aqueous conversion of [HfF(OH)4(H2O)]⁻ (octahedral, singlet) to [HfF(OH)4(H2O)2]⁻ (pentagonal bipyramidal, singlet), water in the balanced reaction taken as liquid | ωB97M-V/SMD//B3LYP-D4 with no outer waters (remark: not checked against measurements) | standard Gibbs energy change at 25 °C: 32.9 kJ/mol
aqueous conversion of [TaCl2(OH)4]⁻ (octahedral, singlet) to [TaOCl2(OH)2]⁻ (square pyramidal, singlet), water in the balanced reaction taken as liquid | PBE0-D3(BJ)/SMD//B3LYP-D4 with no outer waters (remark: not checked against measurements) | standard Gibbs energy change at 25 °C: 9.1 kJ/mol
the aqueous conversion of [SiF4(H2O)2] (octahedral, singlet) to [SiF4] (tetrahedral, singlet), balanced by liquid water | LC-ωPBE-D3(BJ)/SMD//B3LYP-D4 with no outer waters (remark: not checked against measurements) | standard Gibbs energy change at 25 °C: 9.2 kJ/mol
the aqueous conversion of [MnF3(H2O)3]⁻ (distorted octahedral, sextet) to [MnF3(H2O)]⁻ (tetrahedral, sextet), balanced by liquid water | PBE0-D3(BJ)/SMD//B3LYP-D4 with no outer waters (remark: not checked against measurements) | standard Gibbs energy change at 25 °C: -21.5 kJ/mol